1. alpha-Al2O3 (space group R-3c), C on O's site next to C on O's site, charge 0, spin 1, about C1 symmetry, nucleus: Al with 5 O at 1.86 to 2.01 Å and 1 C at 1.98 Å, 1.98 Å from the atom with the most spin, mean of 2 alike: DFT-HSE06 (remark: the isotropic part lacks core polarization) aluminum-27 A-tensor principal value closest to zero 69.4 MHz, aluminum-27 A-tensor principal value ranked second by magnitude 69.7 MHz, principal ²⁷Al hyperfine coupling of largest magnitude 87.4 MHz
2. AlN, sulfur-sulfur pair ($\mathrm{S_{N}}$–$\mathrm{S_{N}}$), charge -1, spin 1/2, about Cs symmetry, nucleus: Al with 4 N at 1.86 to 1.89 Å, 4.96 Å from the atom with the most spin, mean of 2 alike: DFT-HSE06 (remark: the isotropic part lacks core polarization) aluminum-27 A-tensor principal value closest to zero 31.3 MHz, aluminum-27 A-tensor principal value ranked second by magnitude 31.4 MHz, principal ²⁷Al hyperfine coupling of largest magnitude 35.9 MHz